| Crystal | Space group | Functional | Formation energy [eV per atom] |
|---|---|---|---|
| Mn$_{2}$Hf$_{2}$Ta$_{2}$O$_{11}$ | C2/m | PBE | -2.71 |
| GdNiPb | P$\bar{6}$2m | r2SCAN | -0.45 |